DFT results

zinc-blende InP (F-43m), Fe on In's site, charge -1, spin 2, about D2d symmetry, nucleus: In with 4 P at 2.54 to 2.57 Å, 4.12 Å from the atom with the most spin, mean of 4 alike
functional: DD-PBE0 on HSE06 geometries
remark: the isotropic part lacks core polarization
isotropic hyperfine coupling constant a_iso for ¹¹⁵In: 29.2 MHz
axial hyperfine parameter b for indium-115 (with A∥ = a + 2b): 1.58 MHz

a Ga vacancy near the interface of HfO2 on GaN(0001), 6.1 Å into the GaN from interface 1, the Ga face, (0001), of GaN against HfO2, at a site bonded to 4 N
functional: TASK
remark: one site in one model; the defect moves or rebonds away from this site; a broken-symmetry spin state; the same calculation in HSE06 missed its lab check
U_eff (q = +2): -0.48 eV
U_eff (q = +1): -0.02 eV